Compound & Symmetry & Case & Theory & Remark & Result & measured \\
\hline
tetragonal Er2Be2GeO7 & P-421m & - & r2SCANh & - & formation enthalpy -3.18 eV atom⁻¹ & - \\
monoclinic Ca3Al2P4 & C2/c & - & r²SCAN & - & mass density 2.48 g/cm3; decomposition energy (negative if stable) -35 meV atom⁻¹; cohesive energy 4.20 eV atom⁻¹ & density = 2.474 g/cm³ (monoclinic, 200 K, calculated from X-ray cell) \\
rhombohedral Sr6CdZr(BO3)6 & R-3 & - & DD-RSH-CAM with spin-orbit coupling & - & offset of the lowest direct gap above the band gap calculated with DD-RSH-CAM 0.08 eV & - \\
orthorhombic MgGa2GeN4 & Pmn21 & (110) face & r²SCAN & - & IP 5.33 eV & - \\
monoclinic SrLaMgRuO6 & Pc & - & HSE06, on the structure from r2SCAN, of the electrons alone, at long wavelengths & - & optical birefringence 0.023; refraction index 2.206 & - \\
CsMgI3 & P63/mmc & - & r2SCAN+rVV10 & - & total magnetic moment per atom 0.00 Bohr magnetons per atom & - \\
monoclinic Y3GaSe2 & C2/m & - & r²SCAN & - & volume 24.8 Å3/atom & - \\
rhombohedral Cs3(CO3)F & R-3c & - & r²SCAN & - & formation enthalpy -2.11 eV atom⁻¹ & - \\
tetragonal SmPdGa3 & I-4m2 & - & r²SCAN & 4f moments left out & total magnetic moment per atom 0.00 Bohr magnetons per atom & - \\
Sc2SeS2 & Fddd & - & HSE06 & - & calculated smallest direct gap 1.62 eV; mass density 3.47 g/cm3; decomposition energy (negative if stable) 1 meV atom⁻¹ & - \\
Na3CuO2 & P42/mnm & - & r²SCAN & - & formation enthalpy -1.24 eV atom⁻¹ & - \\
spinel trinickel tetrasulfide & - & - & r²SCAN & - & modulus of rigidity 51 GPa; Young's modulus of elasticity 132 GPa & - \\
orthorhombic Y3Ga11 & Immm & - & r²SCAN & - & volume 18.9 Å3/atom & - \\
hexagonal CaRh6As4 & P-6m2 & - & r²SCAN & - & total magnetic moment per atom 0.00 Bohr magnetons per atom & - \\
cubic Rb2PdF6 & Fm-3m & - & r²SCAN & - & formation enthalpy -2.34 eV atom⁻¹ & - \\
orthorhombic V6Mo5Fe & Immm & (112) face & r²SCAN & - & vacuum work function 4.08 eV & - \\